Calculated properties

| Formula | System | Functional | Average C–N bond length over 3 bonds to the defect C [Å] |
|---|---|---|---|
| c-BN | C–vacancy defect pair (CB–VB), Cs-symmetric defect, net charge +1 | PBEsol at r2SCAN's lattice | 1.490 |